Q: What does r2SCAN+rVV10 give for the reaction Si-C + H2 → Si-H + H-C of one molecule with one Si-C bond in hydrogenated amorphous SiCN with 21 atomic percent hydrogen (simulated as Si46N32C26H28) (before reaction, with the molecule adjacent to one 2.09 Å bond selected for low transition-state energy, the Si under attack bound to 2 N and 2 C, the leaving C to 1 H and 3 Si at 101°, 111° and 129° from the bond) (remark: the glass is a bond-switching model)?
A: The Si–C distance for the scissile bond (attacked to departing atom) is 2.09 Å, the interatomic distance from the attacked Si center to the attacking H of the reacting molecule is 2.26 Å, the r(attacking H···transferred H) is 0.75 Å and the distance between the leaving C and the transferred H is 2.54 Å.

Q: What does r2SCAN+rVV10 give for the reaction Si-C + H2S → Si-SH + H-C of one molecule with one Si-C bond in a-SiOCN containing 11 at.% H (Si40O40N18C10H14 cell) (at one 1.86 Å bond picked as typical, with the attacked Si bonded to 2 O, 1 N and 1 C, and the leaving C to 2 H and 2 Si at angles of 109°, 110° and 112° to the bond, with the molecule beside it, before it reacts) (remark: the glass is a bond-switching model)?
A: The Si–C distance for the scissile bond (attacked to departing atom) is 1.86 Å, the distance between the attacked Si and the S of the molecule is 3.95 Å, the separation of the migrating hydrogen from the molecule-derived sulfur is 1.34 Å and the distance between the leaving C and the transferred H is 5.80 Å.

Task: estimate the r2SCAN+rVV10 result for the reaction Si-C + HCl → Si-Cl + H-C of one molecule with one Si-C bond in hydrogenated a-SiC containing 42 atom % H (Si40C44H60 supercell) (one representative 1.88 Å Si–C bond, attacked Si bonded to 4 C, leaving C bonded to 2 H and 2 Si at 107°, 108° and 111° to the bond, molecule beside it, before reaction) (remark: the glass is a bond-switching model).
Answer: Si–C distance for the scissile bond (attacked to departing atom) 1.88 Å, distance between the attacked Si and the Cl of the molecule 4.54 Å, separation of the migrating hydrogen from the molecule-derived chlorine 1.32 Å and distance between the leaving C and the transferred H 3.34 Å

Task: estimate the r2SCAN+rVV10 result for the reaction Si-CH3 + H2S → Si-SH + CH4 of one molecule with one Si-CH3 bond in organosilicate glass (SiCOH) with one methyl group to three Si (modelled as Si30C10O55H30) (at one 1.84 Å bond picked as typical, with the attacked Si bonded to 3 O and 1 C, and the leaving C to 3 H and 1 Si at angles of 107°, 113° and 114° to the bond, with the molecule beside it, before it reacts) (remark: the glass is a bond-switching model).
Answer: Si–C distance for the scissile bond (attacked to departing atom) 1.84 Å, distance between the attacked Si and the S of the molecule 6.16 Å, separation of the migrating hydrogen from the molecule-derived sulfur 1.34 Å and distance between the leaving C and the transferred H 5.00 Å